Compound & Case & Theory & Remark & Quadrupole coupling constant C_Q of ¹¹⁵In [MHz] \\
\hline
amorphous InGaZnO4 of low density (5.53 g/cm³) & In atom (bonded to 6 O at 2.06 to 2.37 Å), defect-free, quenched sample 3 & r2SCAN with semicore states & such values missed their lab check, which had only other elements; a learned potential made the glass & 142 \\